Simulation summary

With r²SCAN+rVV10, we obtain for orthorhombic ScB3O6 (space group Ibam) a volume of 8.8 Å³ per atom.